Calculated properties

With r²SCAN+rVV10, we obtain for the etch step (*O)Si(OH)3 + H3PO4(g) → *OH + Si(OH)3(OPO(OH)2)(g) (H3PO4 breaking the last Si-O back bond; once the site has reacted with 2 H2O) on a-SiO2 with 4.1 surface OH sites per nm² (at the Si that starts bonded to O at 1.61, O at 1.61, O at 1.63 and O at 1.65 Å, whose 1.63 Å bond breaks, 1.45 nm² cell) (remark: one patch of a glass that a learned potential made; one site of one small amorphous model; the surface is metastable, as it has a lower form) a final-state length of the newly formed O–H bond of 0.98 angstrom.